r2SCAN meta-GGA run on InAlO3 in Pna2_1 finished: atomic volume = 11.3 Å^3/atom
r²SCAN+rVV10 run on Ge2SiAs in R-3m finished: atomic volume = 22.3 Å^3/atom
r²SCAN+U run on AlCr2V3O12 in C2/m finished: atomic volume = 11.1 Å^3/atom
r²SCAN+rVV10 run on K2BaNiV2O8 in P-3m1 finished: atomic volume = 13.9 Å^3/atom